Calculated properties

| formula | symmetry | functional | remark | energy of mixing from Rb3AuGe4 and Cs3AuGe4 in the Pmmn structure [meV/atom] |
|---|---|---|---|---|
| ordered Cs1.5Rb1.5AuGe4 | Pmm2, orthorhombic | r2SCAN meta-GGA | doubtful: it includes the strain energy of another functional's geometry | 5.786 |